Simulation summary

r2SCAN+rVV10 gives MoF<sub>6</sub>/(2×1)-O/W(110) with half a monolayer of threefold-site O (molecular adsorption, coverage 0.88 nm⁻²) (remark: at best metastable, as a reacted form is lower in r2SCAN+rVV10) an E<sub>def</sub>(surface) of 0.29 eV, an adsorbate contribution to the deformation energy of 1.45 eV, an interaction energy between the deformed adsorbate and the deformed surface of -3.57 eV and a nonlocal dispersion contribution to the adsorption energy of -0.43 eV.

B3LYP-D4/C-PCM gives the first intermediate in the aqueous cleavage of the Si-H bond of SiH(GeH3)F-H (a cluster model of SiGe) by OH⁻ (3 further explicit waters, etchant at 1 mol/L, associative path; at this point: adduct) a Si-H bond distance (bond to the leaving group) of 1.486 Å, a new Si–O bond length of 1.807 Å and an angle θ between the newly formed bond and the bond to the leaving group (LG) of 88 °.

r2SCAN+rVV10 gives single Ti atom on free-standing monolayer 1H-MoSe<sub>2</sub> with one Se of the top layer substituted by O (adsorption geometry, approach from the underside) a q<sub>Bader</sub>(Ti) of 1.11 e, a Hirshfeld magnetic moment of Ti of 2.15 μB, a M<sub>tot</sub> of 4 μB, a shortest Ti-Se distance of 2.46 Å and a shortest Ti-Mo distance of 3.13 Å.

PBEsol predicts that the jump of one matrix copper atom into an adjacent vacant copper site in Cu<sub>3</sub>Al [Pmmn] (2.56 Å hop between equivalent Cu(4e) sites, fractional vector (0, 0.5, 0), a < b) (remark: not checked against measurements) has a migration barrier of 0.71 eV.

r2SCAN predicts that an O atom (neighbours In at 2.11 Å (which has 5 O), In at 2.14 Å (6 O), In at 2.15 Å (4 O), In at 2.17 Å (5 O); 2.64 Å from the defect) at an O vacancy (charge +1; the missing O was bonded to 4 In; nearest metals In at 2.0 Å, In at 2.4 Å, In at 2.6 Å, In at 2.6 Å and Zn at 3.3 Å) in amorphous In-Ga-Zn oxide (In:Ga:Zn = 5:1:3) (remark: a learned potential made the glass; it may ionize in a larger cell) has a s-like net spin within the atom's PAW radius of 0.009 electrons and a p-orbital spin population in the atom's PAW sphere of 0.048 electrons.

ωB97X-D3(BJ) gives gaseous Al(CF3)2⁺ (singlet, rearranged, cation of: bis(trifluoromethyl)aluminium) a shortest Al–C distance of 2.127 Å.

RPBE//r2SCAN+rVV10 gives the reaction O(surface) + F2(g) → 2 F(surface) + 1/2 O2(g) on pristine monoclinic ZrO<sub>2</sub>(-111) slab after swapping 1.5 O atoms per nm² for 2 F atoms each (1.33 nm² slab cell) (remark: not checked against measurements) a coverage-averaged reaction energy, 0 → this coverage of -4.86 eV.

r2SCAN+rVV10 predicts that perovskite SrTiO3 with 2 interstitial H and 1 Sr vacancy in 4 formula units (lowest arrangement found, stress-free, space group Cm, pseudocubic axes a ≤ b ≤ c) (remark: not checked against measurements; from finite fields, so perhaps 2-3% low) has an optical dielectric constant along the a axis of 5.26, a high-frequency dielectric constant along b of 4.95 and an ε<sub>∞</sub> (E ∥ c) of 4.53.